First-principles data

1. clean (0001)-oriented α-Al2O3 slab, reaction Al* + BBr3(g) → [1 B in Al's place]* + AlBr3(g) at a top Al atom (originally bonded to 3 O), cell area 1.37 nm²: r2SCAN+rVV10 (remark: not checked against measurements) reaction energy of the conversion -1.92 eV
2. uncovered amorphous HfO2 surface, reaction Hf* + 2 Al(CH3)3(g) → [2 Al in Hf's place, with 2 CH3 adsorbed]* + Hf(CH3)4(g) at a top Hf atom (originally bonded to 5 O), cell area 1.19 nm²: r2SCAN+rVV10 (remark: not checked against measurements; one patch of a glass that a learned potential made; the new atom lies far from the old one's site) reaction energy of the conversion -1.19 eV
3. unpassivated Cu2O(111) surface, reaction Cu* + BCl3(g) → [1 B in Cu's place, with 2 Cl adsorbed]* + CuCl(g) at a top Cu atom (originally bonded to 1 O), cell area 1.24 nm²: HSE06-D3(BJ)//r2SCAN+rVV10 (remark: not checked against measurements; a state may be metastable; its electronic state is in doubt) reaction energy of the conversion -1.61 eV
4. clean TiO2(110) (rutile), reaction Ti* + 2 AlCl3(g) → [2 Al in Ti's place, with 2 Cl adsorbed]* + TiCl4(g) at a top Ti atom (originally bonded to 5 O), cell area 1.15 nm²: r2SCAN+rVV10 (remark: not checked against measurements; sensitive to the slab's thickness; the new atom lies far from the old one's site) reaction energy of the conversion -3.44 eV
5. bare (10-10) face of hexagonal wurtzite ZnO, reaction Zn* + Al(CH3)3(g) → [1 Al in Zn's place, with 1 CH3 adsorbed]* + Zn(CH3)2(g) at a top Zn atom (originally bonded to 3 O), cell area 1.34 nm²: rev-vdW-DF2//r2SCAN+rVV10 (remark: not checked against measurements) reaction energy of the conversion -2.75 eV
6. unpassivated MgO(100) surface, reaction Mg* + SiCl4(g) → [1 Si in Mg's place, with 2 Cl adsorbed]* + MgCl2(g) at a top Mg atom (originally bonded to 5 O), cell area 1.41 nm²: HSE06-D3(BJ)//r2SCAN+rVV10 (remark: not checked against measurements) reaction energy of the conversion -0.49 eV
7. bare rutile SnO2(110), reaction Sn* + 2 BF3(g) → [2 B in Sn's place, with 2 F adsorbed]* + SnF4(g) at a top Sn atom (originally bonded to 5 O), 1.29 nm² cell: r2SCAN+rVV10 (remark: not checked against measurements; sensitive to the slab's thickness; the new atom lies far from the old one's site) reaction energy of the conversion 0.96 eV
8. bare (0001) surface of hexagonal La2O3, reaction La* + TiCl4(g) → [1 Ti in La's place, with 1 Cl adsorbed]* + LaCl3(g) at a top La atom (originally bonded to 6 O), cell area 1.20 nm²: RPBE//r2SCAN+rVV10 (remark: not checked against measurements) reaction energy of the conversion -0.65 eV
9. adsorbate-free m-ZrO2(-111), reaction Zr* + WCl6(g) → [1 W in Zr's place, with 2 Cl adsorbed]* + ZrCl4(g) at a top Zr atom (originally bonded to 6 O), cell area 1.33 nm²: r2SCAN+rVV10 (remark: not checked against measurements) reaction energy of the conversion -2.31 eV
10. clean (01-12)-oriented α-Fe2O3 slab, reaction Fe* + SiCl4(g) → [1 Si in Fe's place, with 1 Cl adsorbed]* + FeCl3(g) at a top Fe atom (originally bonded to 5 O), cell area 1.35 nm²: rev-vdW-DF2//r2SCAN+rVV10 (remark: not checked against measurements; a state may be metastable) reaction energy of the conversion -0.25 eV
11. bare bixbyite Y2O3(111) surface, reaction Y* + TiCl4(g) → [1 Ti in Y's place, with 1 Cl adsorbed]* + YCl3(g) at a top Y atom (originally bonded to 5 O), cell area 1.94 nm²: RPBE//r2SCAN+rVV10 (remark: not checked against measurements) reaction energy of the conversion -1.40 eV
12. bare bixbyite In2O3(111), reaction In* + TaCl5(g) → [1 Ta in In's place, with 2 Cl adsorbed]* + InCl3(g) at a top In atom (originally bonded to 5 O), 1.78 nm² cell: HSE06-D3(BJ)//r2SCAN+rVV10 (remark: not checked against measurements) reaction energy of the conversion -4.26 eV